First-principles data

compound; case; functional; Ir-O bond length in the transition state (breaking bond) [Å]; modulus of the imaginary harmonic frequency of the transition structure on a rigid slab [cm-1]; transition-state net Bader charge of the adsorbate [e]; zero-point energy correction to the forward activation energy [eV]
Ir(CH2CHCH2)(CO)3* dissociation into Ir(CH2CHCH2)(CO)2* and CO* on Ir(111) with 3.1 preadsorbed CH2CHCH2 per nm²; slab cell with a surface area of 1.61 nm²; rev-vdW-DF2; 2.72; 57; -0.72; -0.05